First-principles data

| crystal | space group | case | method | remark | result |
|---|---|---|---|---|---|
| ordered CdS₀.₇₅Te₀.₂₅ | P-4m2 | - | DFT-HSE06 | doubtful | m_h* (harmonic average over directions) 0.566 m_0 |
| Pd₃Pt₆ScY₂ | C2/m | - | WC | - | density of electronic states g(E) within roughly 0.4 eV on either side of the Fermi level 0.698 states/eV per atom |
| Fe₂MgY₃ | P4/mmm | - | DFT-HSE06 | doubtful: it relaxed to a cell whose proportions differ from the given one's by over 8% | density of electronic states g(E) within roughly 0.2 eV on either side of the Fermi level 0.482 states/eV per atom; DOS spin polarization near E_F 14.75 %; VRH shear modulus G 32.50 GPa; Hill-averaged Young's modulus 80.51 GPa; c11 85.44 GPa; c12 41.13 GPa |
| Al₂Ga₅P₃Sb₄ | R3m | -1.5% isotropic strain within the (0001) plane | DFT-PBEsol | - | elastic strain energy 4.924 meV per atom; average in-plane stress (tensile positive) -2.162 GPa |
| RbCsSc2S4 | P-6m2 | - | DFT (LDA) | - | ΔE_f -1.94 eV atom⁻¹ |
| NPdZr₂ | R3m | - | OFR2 | - | atomic volume 15.4 Å³/atom |
| anatase hafnium dioxide | - | uniaxial strain ∥ [001]: +1% | DFT-r2SCAN | - | elastic strain energy 0.599 meV per atom; uniaxial stress σ (positive in tension) 1.531 GPa |
| Al₄NbZr | P6/mmm | - | DFT-HSE06 | doubtful: the cell and its end members may not have kept one structure | mixing energy relative to NbAl₂ and ZrAl₂ in the P6/mmm structure 48.75 meV per atom |
| AgAsCl₆Fr₂ | Fm-3m | -1.2% isotropic strain within the (001) plane | r2SCAN+rVV10 | - | calculated minimum vertical band gap 2.516 eV |
| PbGe9 | I-4m2 | - | MACE-MPA-0 (machine-learned potential) | - | ΔE_f 0.07 eV atom⁻¹ |
| rock-salt LuSe | Fm-3m | - | DFT (LDA) | - | density of electronic states g(E) within roughly 0.4 eV on either side of the Fermi level 0.458 states/eV per atom |
| AlGa₂PdPt₂Ti₃ | Amm2 | - | AM05 | doubtful: it includes the strain energy of another functional's geometry | ΔE_f -0.81 eV atom⁻¹ |
| AgCa₂Ga | P4/mmm | - | PET-OMat-S (machine-learned potential) | without LO-TO splitting | highest phonon wavenumber at q = 0 (without LO–TO splitting) 182 cm⁻¹ |
| ordered Sn₀.₅Ge₀.₁₂₅Si₀.₃₇₅ | R3m | - | DFT-PBEsol | - | ΔE_f 0.18 eV atom⁻¹ |
| YNiLiSi2 | I-4m2 | - | DFT-r2SCAN | - | ΔE_f -0.68 eV atom⁻¹ |
| FrI₂K₂ORb | I4mm | - | N12 | - | c33 11.71 GPa; c44 0.88 GPa; Poisson's ratio (Hill) 0.322 |